Crystal; Symmetry; System; Theory; Remark; Result; observed
Fe₂CoF₈; C2/m; -; r²SCAN+U; -; computed smallest direct band-gap energy Eg,dir 1.87 eV; -
AlBiO₃; Pna2₁; -; r²SCAN; -; "calculated density 6.28 g/cm³; E_hull (compound itself excluded from the hull) 103 meV per atom; cohesion energy 5.08 eV atom⁻¹"; AlBiO3 (perovskite, R3c): density 8.201 g/cm³ (from unit-cell volume)
CuFeSb; R3m; -; r²SCAN; -; "calculated density 7.60 g/cm³; E_hull (compound itself excluded from the hull) 217 meV per atom; cohesion energy 3.48 eV atom⁻¹; density of states at the Fermi level 0.50 per eV per atom"; -
Nb4VN5; P63/mmc; -; r²SCAN; -; "maximum local magnetic moment 1.41 μB; magnetization 0.00 T; spin polarization ratio at the Fermi energy (absolute value) 0.00 %; energy of the lowest non-ferromagnetic order relative to the ferromagnetic state -88 meV per magnetic atom"; -
SnMn₄; I4/m; -; r²SCAN; -; E_form 0.0 eV atom⁻¹; -
CoFe₂Tc; Cmcm; -; GGA-PBEsol; -; average volume per atom 11 Å³ per atom; -
TiScFeO₅; P2₁/c; -; r²SCAN+U; -; computed smallest direct band-gap energy Eg,dir 2.91 eV; -
AuAg₂F₆; P4₂/m; -; r²SCAN; -; E_form -1.2 eV atom⁻¹; -
Re₃Ti₅Sr₈O₂₄; Pm-3m; -; r²SCAN+U; -; "energy lowering from the most stable collinear to a non-collinear spin structure 22.1 meV per magnetic atom; energy gain of noncollinear order at fixed geometry 23.4 meV per magnetic atom; noncoplanar energy gain ΔE vs. the lowest collinear or coplanar spin arrangement 0.0 meV per magnetic atom; energy gain ΔE of the lowest spin order identified, collinear or noncollinear, vs. the candidate's own order 41.0 meV per magnetic atom; angle between the nearest non-collinear spins 120 degrees; net magnetic moment per magnetic atom with unconstrained spin directions 0.00 μB"; -
Pd₅CoTe₄; C2; -; r²SCAN; -; bulk elastic modulus 81 GPa; -
GaIrMn₄; P2₁/m; -; r²SCAN; -; average volume per atom 14 Å³ per atom; -
Na2CoN; P-3m1; -; r²SCAN; -; "rigidity modulus 28 GPa; Young's modulus 72 GPa"; -
Ti2MoAl; Fm-3m; -; r²SCAN; -; bulk elastic modulus 158 GPa; -
SnGeSiS₆; P1; -; r²SCAN+rVV10; -; average volume per atom 23 Å³ per atom; -
BOF; Cc; -; r²SCAN+rVV10; -; computed smallest direct band-gap energy Eg,dir 7.89 eV; -
InAgS₂; R-3m; element: Ag; r²SCAN, harmonic; -; RMS displacement of Ag along one axis at 298 K (r2SCAN) 0.148 Å; -
delta-TiN; -; non-spin-polarized; r²SCAN; -; computed band-gap energy 0.0 eV; TiN (rock-salt (B1), Fm-3m): band gap 0 eV (a metal, no gap)
NbMg₃O₅; I4mm; -; r²SCAN; -; average volume per atom 13 Å³ per atom; -
rhombohedral NaN₃(01-12) surface; -; -; r²SCAN; -; surface energy per unit area 0.2 J m-2; -
Sn₄CrNb; F222; -; GGA-PBEsol; -; average volume per atom 20 Å³ per atom; -
MgBaO₂; P3₁21; -; r²SCAN; -; "calculated density 4.74 g/cm³; cohesion energy 5.17 eV atom⁻¹"; -
Zn₂PtSc₃(01-14) surface; P-3m1; -; r²SCAN; -; surface energy per unit area 1.5 J m-2; -
OsDySr₂O₆; C2/m; -; r²SCAN; 4f moments left out; "maximum local magnetic moment 1.38 μB; magnetization 0.00 T; energy of the lowest non-ferromagnetic order relative to the ferromagnetic state -51 meV per magnetic atom"; -
BN; R3m; -; GW (G0W0@r²SCAN); -; computed band-gap energy 8.0 eV; BN (h-BN, P63/mmc): band gap 6.1 eV